O5Sc2Se in P-1 was studied in r2SCAN+rVV10, where its mass density equals 3.94 g/cc, its decomposition energy ΔEd (compound minus competing phases) equals 68 meV atom⁻¹ and its atomisation energy per atom equals 5.90 eV/atom.
Within r2SCAN+rVV10, CrTe4V in Pmn21 is found to have a mass density of 6.64 g/cc, a decomposition energy ΔEd (compound minus competing phases) of 23 meV atom⁻¹, an atomisation energy per atom of 3.56 eV/atom and a total density of states (TDOS) at EF of 0.19 per eV per atom.
AgH4In2O6 in P-1 was studied in r2SCAN+rVV10, where its mass density equals 5.81 g/cc, its decomposition energy ΔEd (compound minus competing phases) equals 41 meV atom⁻¹ and its atomisation energy per atom equals 3.93 eV/atom.
silver(II) fluoride in P41212 was studied in r2SCAN meta-GGA, where its mass density equals 5.77 g/cc, its decomposition energy ΔEd (compound minus competing phases) equals 20 meV atom⁻¹ and its atomisation energy per atom equals 2.83 eV/atom. In the lab, AgF2 (Pbca) shows a density of 5.942 g/cm³ (293 K).
Within r2SCAN meta-GGA, Cu2WO6 in P42/mnm is found to have a mass density of 7.36 g/cc, a decomposition energy ΔEd (compound minus competing phases) of 109 meV atom⁻¹ and an atomisation energy per atom of 4.91 eV/atom.
Within r2SCAN meta-GGA, AlLaMn3N4 in P4/mmm is found to have a mass density of 6.22 g/cc, a decomposition energy ΔEd (compound minus competing phases) of 327 meV atom⁻¹, an atomisation energy per atom of 4.75 eV/atom and a total density of states (TDOS) at EF of 0.15 per eV per atom.
Fe2O5P in I41md was studied in r2SCAN+U, where its mass density equals 4.11 g/cc and its decomposition energy ΔEd (compound minus competing phases) equals 3 meV atom⁻¹. When Fe2O5P (α, Pnma) is measured, the density is 4.039 g/cm³ (single crystal).
Cr2Se5Si in P-1 was studied in r2SCAN+rVV10, where its mass density equals 4.71 g/cc and its atomisation energy per atom equals 3.90 eV/atom.
CaSc5V3 in P21/c was studied in r2SCAN meta-GGA, where its mass density equals 3.45 g/cc, its decomposition energy ΔEd (compound minus competing phases) equals 79 meV atom⁻¹, its atomisation energy per atom equals 3.95 eV/atom and its total density of states (TDOS) at EF equals 0.92 per eV per atom.
AuSrTa3 in Pmma was studied in r2SCAN meta-GGA, where its mass density equals 11.96 g/cc, its decomposition energy ΔEd (compound minus competing phases) equals 56 meV atom⁻¹, its atomisation energy per atom equals 6.10 eV/atom and its total density of states (TDOS) at EF equals 0.97 per eV per atom.
Within r2SCAN meta-GGA, Cd3Cr9S16 in Cmc21 is found to have a mass density of 4.12 g/cc and an atomisation energy per atom of 3.91 eV/atom.
Within r2SCAN meta-GGA, Fe6Mn2Ta in Cmc21 is found to have a mass density of 8.87 g/cc, an atomisation energy per atom of 4.72 eV/atom and a total density of states (TDOS) at EF of 0.57 per eV per atom.
Within GGA-PBEsol, Ca2Fe3RhAs4 in P42/mcm is found to have a mass density of 6.67 g/cc, a decomposition energy ΔEd (compound minus competing phases) of -16 meV atom⁻¹ and a total density of states (TDOS) at EF of 0.46 per eV per atom.
Within r2SCAN+U, La2MgMnO6 in R-3 is found to have a mass density of 6.45 g/cc and a decomposition energy ΔEd (compound minus competing phases) of -76 meV atom⁻¹.
NbSn2Te6 in P1 was studied in r2SCAN+rVV10, where its mass density equals 6.69 g/cc, its decomposition energy ΔEd (compound minus competing phases) equals 91 meV atom⁻¹, its atomisation energy per atom equals 3.44 eV/atom and its total density of states (TDOS) at EF equals 0.22 per eV per atom.
Within HSE06 hybrid DFT, MgNNa21O37Zr12 in Pm is found to have a mass density of 4.03 g/cc and a decomposition energy ΔEd (compound minus competing phases) of 55 meV atom⁻¹.
GeIrPtSbZr2 in Pmm2 was studied in r2SCAN meta-GGA, where its mass density equals 10.35 g/cc, its decomposition energy ΔEd (compound minus competing phases) equals 28 meV atom⁻¹ and its atomisation energy per atom equals 6.19 eV/atom.
F8SeSi in P212121 was studied in r2SCAN+rVV10, where its mass density equals 3.24 g/cc, its decomposition energy ΔEd (compound minus competing phases) equals 17 meV atom⁻¹ and its atomisation energy per atom equals 4.06 eV/atom.
Within r2SCAN+U, O2SrTi in Pmma is found to have a mass density of 4.57 g/cc, a decomposition energy ΔEd (compound minus competing phases) of 192 meV atom⁻¹ and a total density of states (TDOS) at EF of 0.04 per eV per atom.
Within r2SCAN+U, ErMg2O5Sc in Pbam (NSP calculation) is found to have a mass density of 5.77 g/cc.
Within r2SCAN+U, iron(II) titanate in Cc is found to have a mass density of 4.79 g/cc and a decomposition energy ΔEd (compound minus competing phases) of 25 meV atom⁻¹. In experiments on FeTiO3 (ilmenite, R-3), the density is 4.79 g/cm³.
BaCaO5Pd2 in R3 was studied in r2SCAN meta-GGA, where its mass density equals 5.70 g/cc, its decomposition energy ΔEd (compound minus competing phases) equals 119 meV atom⁻¹, its atomisation energy per atom equals 4.63 eV/atom and its total density of states (TDOS) at EF equals 0.28 per eV per atom.
GeNiO5Ru in P-1 was studied in r2SCAN+U, where its mass density equals 6.36 g/cc and its decomposition energy ΔEd (compound minus competing phases) equals 137 meV atom⁻¹.
Within r2SCAN+rVV10, Bi4Te5 in R3m is found to have a mass density of 7.73 g/cc, a decomposition energy ΔEd (compound minus competing phases) of 9 meV atom⁻¹ and an atomisation energy per atom of 2.76 eV/atom.